Computed values

r2SCAN+rVV10 predicts that a rearranged form of fluorinated α-Al2O3(1-102), with terminal F and bridging F, after adsorbing 1.6 HF per nm² (1.22 nm² cell) (remark: a rebuilt layer, which a real surface needn't reach; from a provisional projection) has a mean ICOHP of the intact back bonds to F before the modification (lifted surface Al bonded to 1 F of the added atoms) of -5.30 eV and a mean ICOHP of the intact back bonds to F after the modification (lifted surface Al bonded to 1 F of the added atoms) of -5.76 eV.